Crystal, Symmetry, System, Theory, Remark, Result
ordered Hf0.5Zr0.5O2, Pc, "substitutional F on the O site adjacent to substitutional La on the Hf site, polar orthorhombic phase, Hf and Zr in alternate (001) planes, charge +1, spin 1/2, on the O site with 1 Hf and 2 Zr at a mean 2.11 Å, about C1 symmetry, nucleus: La with 7 O at 2.29 to 2.98 Å and 1 F at 2.45 Å, part of the defect, 2.32 Å from the atom with the most spin", DD-PBE0 on HSE06 geometries, "a lower, rearranged state exists; the isotropic part lacks core polarization", isotropic ¹³⁹La hyperfine coupling a 106 MHz; axial ¹³⁹La hyperfine coupling b (A∥ = a + 2b) 48.3 MHz
NH3* dissociation to NH2* and H* on Ir(211) with 1.6 preadsorbed methylcyclopentadienyl groups per nm², -, surface cell area 1.82 nm², harmonic transition-state theory on optB88-vdW//rev-vdW-DF2, the same calculation in rev-vdW-DF2 missed its lab check on clean surfaces' barriers, "log10 of the forward rate constant in s⁻¹ (200 °C) 4.9; log10 of the forward rate constant in s⁻¹ (300 °C) 6.3; log10 of the forward rate constant in s⁻¹ (400 °C) 7.3; log10 of the backward rate constant in s⁻¹ (300 °C, per site at unit coverages) 0.1"